When triclinic C10H22Br2N4O2 (space group No. 2) is calculated with r2SCAN+rVV10, the enthalpy of formation is -0.33 eV per atom.

We ran r2SCAN on tetragonal ordered YCu2Ge1.5Si0.5 (space group No. 115) and found that its electric field gradient (EFG) V_zz at yttrium nuclei is 2.94 ×10²¹ V/m², its (V_xx − V_yy)/V_zz at the Y site is 0.15, its electric field gradient (EFG) V_zz at silicon nuclei is -4.21 ×10²¹ V/m² and its (V_xx − V_yy)/V_zz at the Si site is 0.00.

We ran r2SCAN+rVV10 on Li2Cu2NpTe4 (space group C2/m) and found that its density of states at the Fermi energy is 0.30 per eV per atom.

We ran r2SCAN+rVV10 on monoclinic Sn5Rb6I6F10 (space group No. 12) and found that its hole effective mass along the b axis is 0.21 mₑ and its hole effective mass m_h* at 2° from [001] is 6.6 mₑ.